two-atom system of uncharged Ag and Ir in free space, different orbitals for different spins, lowest state found; scalar-relativistic r²SCAN; ⟨S²⟩(R = 0.9 Å) 2.02; ⟨S²⟩(R = 1 Å) 2.02; ⟨S²⟩(R = 1.1 Å) 2.02; ⟨S²⟩(R = 1.2 Å) 2.01; ⟨S²⟩(R = 1.3 Å) 2.01; ⟨S²⟩(R = 1.4 Å) 2.02
an isolated pair of neutral Li and Ca atoms, lowest electronic state found, spin-unrestricted; scalar-relativistic r²SCAN; ⟨S²⟩(R = 2.2 Å) 0.98; ⟨S²⟩(R = 2.4 Å) 0.99; ⟨S²⟩(R = 2.6 Å) 0.78; ⟨S²⟩(R = 2.8 Å) 0.78; ⟨S²⟩(R = 3 Å) 0.78
two-atom system of uncharged F and Ca in free space, different orbitals for different spins, lowest state found; scalar-relativistic r²SCAN; ⟨S²⟩(R = 0.9 Å) 0.75; ⟨S²⟩(R = 1 Å) 0.75; ⟨S²⟩(R = 1.1 Å) 0.75; ⟨S²⟩(R = 1.2 Å) 0.75; ⟨S²⟩(R = 1.3 Å) 0.75; ⟨S²⟩(R = 1.4 Å) 0.75
two-atom system of uncharged F and V in free space, different orbitals for different spins, lowest state found; scalar-relativistic r²SCAN; ⟨S²⟩(R = 0.125 Å) 2.00; ⟨S²⟩(R = 0.15 Å) 2.00; ⟨S²⟩(R = 0.2 Å) 0.18; ⟨S²⟩(R = 0.25 Å) 0.00; ⟨S²⟩(R = 0.3 Å) 0.00; ⟨S²⟩(R = 0.35 Å) 0.00
two-atom system of uncharged Ti and Sn in free space, different orbitals for different spins, lowest state found; scalar-relativistic r²SCAN; ⟨S²⟩(R = 1.2 Å) 2.15; ⟨S²⟩(R = 1.3 Å) 2.14; ⟨S²⟩(R = 1.4 Å) 2.08; ⟨S²⟩(R = 1.5 Å) 2.06; ⟨S²⟩(R = 1.6 Å) 2.07; ⟨S²⟩(R = 1.8 Å) 2.14
two-atom system of uncharged Rb and Xe in free space, different orbitals for different spins, lowest state found; scalar-relativistic r²SCAN; ⟨S²⟩(R = 2.2 Å) 0.75; ⟨S²⟩(R = 2.4 Å) 0.75; ⟨S²⟩(R = 2.6 Å) 0.75; ⟨S²⟩(R = 2.8 Å) 0.75; ⟨S²⟩(R = 3 Å) 0.75; ⟨S²⟩(R = 3.25 Å) 0.75
an isolated pair of neutral Ti and Lu atoms, lowest electronic state found, spin-unrestricted; scalar-relativistic r²SCAN; ⟨S²⟩(R = 2.2 Å) 8.82
two-atom system of uncharged As and Ba in free space, different orbitals for different spins, lowest state found; scalar-relativistic r²SCAN; ⟨S²⟩(R = 1.3 Å) 0.75; ⟨S²⟩(R = 1.4 Å) 0.75; ⟨S²⟩(R = 1.5 Å) 0.75; ⟨S²⟩(R = 1.6 Å) 0.75; ⟨S²⟩(R = 1.8 Å) 0.75; ⟨S²⟩(R = 2 Å) 0.76